DFT results

the reaction CH2C(CH2)CO* → CH2CCH2* + CO* on Ru(10-11) by harmonic transition-state theory on optB88-vdW//rev-vdW-DF2 (remark: the same calculation in rev-vdW-DF2 missed its lab check on barriers) -> log10 of the forward rate constant in s⁻¹ at 200 °C 8.7, log10 of the forward rate constant in s⁻¹ at 300 °C 9.7, log10 of the forward rate constant in s⁻¹ at 400 °C 10.3, log10(k_rev/s⁻¹) at 300 °C, per site at unit coverages 2.7
amorphous Al2O3 surface with an OH density of 7.2 nm⁻², reaction C4H4N* + H2 → pyrrole + H* at a full inhibitor layer of pyrrole (bound by pyrrole + OH* → C4H4N* + H2O; 2.7 per nm²), at a gas pressure of 10 Pa, in a 1.11 nm² simulation cell by transition-state theory on optB88-vdW//r²SCAN+rVV10 (remark: r2SCAN+rVV10 missed its lab check on layers' densities and losses; a higher saddle may lie on the way; one patch of a glass that a learned potential made; the slab has a lower form) -> Arrhenius activation energy Ea with the adsorbed state as initial state, T = 250 °C 1.84 eV, log k (base 10, k in s⁻¹) for the surface reaction from the adsorbed state at 250 °C -6.8, log10 of the back-reaction rate constant in s⁻¹ at 250 °C 5.3, decadic logarithm of the reaction probability per incident molecule at 250 °C -20.0
bare anatase TiO2(101) slab, ordered monolayer of the alcohol C8H18O (R-OH → RO* + H*, R = octyl, H* on a surface anion) by rev-vdW-DF2 (remark: not checked against measurements; a small difference, which magnifies errors; at one density or more, protons moved, so the layer isn't quite the equation's product) -> differential reaction energy per molecule from 2.58 to 3.45 molecules/nm² (negative = favorable) -1.3 eV, differential reaction energy per molecule from 3.45 to 5.17 molecules/nm² (negative = favorable) -1.7 eV
amorphous Si3N4 with 4.3 NH2 and 4.3 NH per nm², C atom (bonded to H and 2 C; one of 3 alike) of intact adsorbed pyridine, coverage 0.86 per nm² by PBEsol ΔSCF on r²SCAN+rVV10 geometries (remark: not checked against measurements; one small patch, and a learned potential made the glass; the surface is metastable, as it has a lower form; less sure, as electrons probably drifted into a level that the hole pulls down) -> core-level C 1s binding-energy shift (relative to C bonded to H and 2 C in gaseous pyridine, 1.39 and 1.39 Å from its heavy neighbours) -1.06 eV
[Cu(C3H6NO2)(H2O)] species in an aqueous medium, T-shaped, singlet, ligand bound by 1 amine N and 1 carboxyl O; ligand, in any protonation state: L-alaninate by B3LYP-D4/C-PCM with 12 explicit outer waters -> mean copper–amine nitrogen bond length 1.950 Å, dav(Cu–O_carboxyl) 2.371 Å, average copper–water bond length 1.928 Å, number of H-bonds donated by the solute to the outer waters 3, nHB accepted from outer-shell waters 4
a vacancy of O at the 180° domain wall on (11-20) in R3c LiNbO3, the Y wall, charge +2, defect at (0.25, 0.625, 0.875) of the non-polar parent's rhombohedral cell, one defect per 82 Å² of wall by LDA on r²SCAN+rVV10 geometries (remark: not checked against measurements) -> activation energy for motion of an equal area of pristine domain wall 0.141 eV
product complex of the gas-phase reaction MoCl5 + Si(OH)(NH2)3 → Mo(OSi(NH2)3)Cl4 + HCl, doublet; second reactant: a molecular model of a silanol on nitride; surface modeled: silicon nitride by r²SCAN-D4//ωB97X-D3(BJ) (remark: not checked against measurements) -> enthalpy at 298 K with respect to the infinitely separated reactants -115.1 kJ/mol
perovskite polymorph of CaZrO3, film with -2% equibiaxial strain in the (001) plane, P21/m symmetry, axes apc ≤ bpc, monodomain, cell fully clamped, 0 K by PBEsol (remark: not checked against measurements) -> large-signal εr (E ⊥ film plane, ±1 MV/cm) 38.6, out-of-plane polarization change ΔP⊥ under an applied field of 1 MV/cm 3.33 μC cm⁻², energy density ∫E dP on charging to 1 MV/cm along the surface normal 1.65 J/cm³
Li atom dissolved interstitially in amorphous AlN, charge state +1, averaged over cells by PBEsol on r²SCAN geometries (remark: not checked against measurements; a learned potential made the glass) -> energy barrier to migrate 10 Å from the most stable site 1.91 eV
tetragonal Ta4N3 [I4/mmm], vacancy-mediated migration of Al, ordered alloy, substitutional on Ta sites and paired with V_Ta, chemical-potential limits at the pure elements or where vacancies form spontaneously, no competing phases considered by PBEsol on r²SCAN geometries (remark: the same calculation in r2SCAN missed its lab check; diffusion in real samples may be far faster) -> activation energy of diffusion with equilibrium vacancies, Ta-rich 4.67 eV, activation energy of diffusion with equilibrium vacancies, N-rich 3.67 eV
InGaZnO4 in a low-density amorphous state at 5.53 g/cm³, In atom (bonded to 6 O; to 5 O without the defect; 3.99 Å from the defect) at an O vacancy (charge +2; the missing O was bonded to 2 In and 2 Zn; nearest metals In at 2.0 Å, Zn at 2.5 Å, In at 2.6 Å, Zn at 3.1 Å and Zn at 3.3 Å) by r2SCAN (remark: not checked against measurements; a learned potential made the glass; includes a lasting rearrangement of the glass; without the cell's charged background, about 0.2 eV higher per unit of positive charge; with the core hole its sign may differ) -> initial-state In 1s binding energy relative to the average for indium in the defect-free film 0.39 eV, change in the atom's initial-state In 1s binding energy on introducing the defect -0.39 eV
amorphous indium-zinc oxide (2:1 In:Zn), O atom (neighbours In at 2.12 Å (which has 6 O), In at 2.14 Å (3 O), Zn at 2.15 Å (4 O), In at 2.20 Å (5 O); 2.47 Å from the defect) at an O vacancy holding one H (charge 0; as H on metal; the missing O was bonded to 3 In; nearest metals In at 2.0 Å, In at 2.0 Å, In at 2.7 Å, In at 3.4 Å and In at 3.5 Å) by r2SCAN (remark: not checked against measurements; a learned potential made the glass; it may ionize in a larger cell; this form is never the stable one in HSE06) -> ¹⁷O isotropic hyperfine coupling constant -27.4 MHz, oxygen-17 principal hyperfine parameter A of smallest magnitude -20.2 MHz, intermediate-magnitude principal value of the ¹⁷O hyperfine tensor -20.3 MHz, principal value of A(¹⁷O) with the largest magnitude -41.5 MHz